DFT results

Task: estimate the transition-state theory on HSE06-D3(BJ)//r2SCAN+rVV10 result for Hf(NO3)4 adsorbed on a full inhibitor layer of acetic acid (bound by AcOH + OH* → C2H3O2* + H2O; 3.4 per nm²) on OH-terminated amorphous SiO<sub>2</sub> (4.1 OH nm⁻²) (1.45 nm² cell, gas at 10 Pa) (remark: not checked against measurements; one patch of a glass that a learned potential made; the slab has a lower form; with estimated vibrations).
Answer: base-10 logarithm of the equilibrium fractional coverage of the intact adsorbate at 250 °C, without reactions -4.1

Task: estimate the transition-state theory on rev-vdW-DF2//r2SCAN+rVV10 result for (1-ethyl-1,4-cyclohexadiene)(ethylbenzene)ruthenium adsorbed on a full inhibitor layer of acetic acid (bound by AcOH + NH2* → C2H3O2* + NH3; 4.3 per nm²), less one molecule per cell, on a-Si<sub>3</sub>N<sub>4</sub> with 4.3 NH<sub>2</sub>/nm² and 4.3 NH/nm² (1.16 nm² cell, gas at 10 Pa) (remark: not checked against measurements; crowded by its periodic images; one patch of a glass that a learned potential made; the slab has a lower form; with estimated vibrations).
Answer: base-10 logarithm of the equilibrium fractional coverage of the intact adsorbate at 250 °C, without reactions -7.7

Task: estimate the transition-state theory on r2SCAN+rVV10 result for dicarbonyl(cyclopentadienyl)cobalt adsorbed on a full inhibitor layer of butanethiol (bound by BuSH → C4H9S* + ½ H2; 5.7 per nm²) on bare Ru(0001) slab (1.57 nm² cell, gas at 10 Pa) (remark: not checked against measurements; with estimated vibrations).
Answer: base-10 logarithm of the equilibrium fractional coverage of the intact adsorbate at 250 °C, without reactions -10.2

Q: What does transition-state theory on rev-vdW-DF2//r2SCAN+rVV10 give for tetrakis(ethylmethylamido)hafnium adsorbed on a full inhibitor layer of bis(dimethylamino)dimethylsilane (bound by SiMe2(NMe2)2 → SiC4H12N* + C2H6N*; 1.3 per nm²), less one molecule per cell, on bare W(110) slab (1.48 nm² cell, gas at 10 Pa) (remark: not checked against measurements; with estimated vibrations)?
A: The base-10 logarithm of the equilibrium fractional coverage of the intact adsorbate at 250 °C, without reactions is -2.4.

Q: What does transition-state theory on optB88-vdW//r2SCAN+rVV10 give for HfI4 adsorbed on clean TiN(100) surface (1.16 nm² cell, gas at 10 Pa) (remark: not checked against measurements)?
A: The base-10 logarithm of the equilibrium fractional coverage of the intact adsorbate at 250 °C, without reactions is 0.0.

Q: What does transition-state theory on rev-vdW-DF2//r2SCAN+rVV10 give for Hf(NO3)4 adsorbed on OH-terminated amorphous Al<sub>2</sub>O<sub>3</sub> (7.2 OH nm⁻²) (1.11 nm² cell, gas at 10 Pa) (remark: not checked against measurements; includes a surface proton's move; one patch of a glass that a learned potential made; the slab has a lower form)?
A: The base-10 logarithm of the equilibrium fractional coverage of the intact adsorbate at 250 °C, without reactions is 0.0.

Task: estimate the transition-state theory on optB88-vdW//r2SCAN+rVV10 result for MoO2Cl2 adsorbed on a full inhibitor layer of isopropanol (bound by iPrOH → C3H7O* + ½ H2; 3.9 per nm²), less one molecule per cell, on bare Mo(110) slab (1.54 nm² cell, gas at 10 Pa) (remark: not checked against measurements; the inhibitors move aside, over an unknown barrier; with estimated vibrations).
Answer: base-10 logarithm of the equilibrium fractional coverage of the intact adsorbate at 400 °C, without reactions 0.0

Task: estimate the transition-state theory on r2SCAN+rVV10 result for 1,3-diisopropylimidazol-2-ylidene adsorbed on bare Cu(111) slab (1.48 nm² cell, gas at 10 Pa).
Answer: base-10 logarithm of the equilibrium fractional coverage of the intact adsorbate at 250 °C, without reactions 0.0